Simulation summary

Within r²SCAN, Co2BaP2 (I4/mmm) (remark: the magnetic order is undecided) is found to have a maximum local magnetic moment of 0.55 Bohr magnetons, a μ0M of 0.14 T, an unsigned degree of spin polarisation at EF of 41 % and an energy of the lowest non-ferromagnetic order relative to the ferromagnetic state of 0.0 meV per magnetic atom. InScB (P-3m1) was studied in r²SCAN, where its maximum local magnetic moment equals 0.14 Bohr magnetons, its μ0M equals 0.09 T, its unsigned degree of spin polarisation at EF equals 6 % and its energy of the lowest non-ferromagnetic order relative to the ferromagnetic state equals 5 meV per magnetic atom. Zn4Ir3Ni (Im-3m) was studied in r²SCAN, where its maximum local magnetic moment equals 0.55 Bohr magnetons, its μ0M equals 0.07 T, its unsigned degree of spin polarisation at EF equals 11 % and its energy of the lowest non-ferromagnetic order relative to the ferromagnetic state equals 9 meV per magnetic atom. V2RbCsF6 (P63/mmc) was studied in r²SCAN+U, where its maximum local magnetic moment equals 2.24 Bohr magnetons, its μ0M equals 0.00 T and its energy of the lowest non-ferromagnetic order relative to the ferromagnetic state equals -94 meV per magnetic atom. Within r²SCAN, Zr31CrO15N33 (P1) (remark: the magnetic order is undecided) is found to have a maximum local magnetic moment of 1.05 Bohr magnetons. Within r²SCAN, Ta2Sc6C7 (C2/m) (remark: the magnetic order is undecided) is found to have a maximum local magnetic moment of 0.05 Bohr magnetons, a μ0M of 0.06 T and an unsigned degree of spin polarisation at EF of 12 %. Within r²SCAN, V2SiO4 (Pnma) (remark: the magnetic order is undecided) is found to have a maximum local magnetic moment of 2.24 Bohr magnetons, a μ0M of 0.00 T and an energy of the lowest non-ferromagnetic order relative to the ferromagnetic state of -92 meV per magnetic atom. Fe12Sb2O21 (P2/c) was studied in r²SCAN+U, where its maximum local magnetic moment equals 3.89 Bohr magnetons, its μ0M equals 0.00 T and its energy of the lowest non-ferromagnetic order relative to the ferromagnetic state equals -238 meV per magnetic atom.